Simulation summary

Crystal, Space group, Theory, Result
rhombohedral KYS2, R-3m, r2SCAN+rVV10, magnetic moment per atom 0.0 Bohr magnetons per atom
cubic lithium orthothiophosphate, P-43m, r2SCAN+rVV10, ρ_calc 1.44 g cm⁻³; energy relative to the most stable decomposition products 35 meV atom⁻¹; atomisation energy per atom 3.63 eV per atom
Rb2KLuF6, Fm-3m, DFT-HSE06, "computed smallest direct band-gap energy Eg,dir 7.98 eV"
Ca2Mn5In3, I4/mmm, DFT-r2SCAN, volume per atom 22 Å^3/atom
tetragonal KCuCoS2, I-4m2, DFT-r2SCAN, ΔEf -0.7 eV per atom
AgBiSCl2, Cmcm, r2SCAN+rVV10, magnetic moment per atom 0.0 Bohr magnetons per atom
hexagonal Ti4SiC3, P6_3/mmc, DFT-PBE, volume per atom 12 Å^3/atom
rhombohedral Cu3NbSe3S, R3m, DFT-HSE06, computed band gap 2.2 eV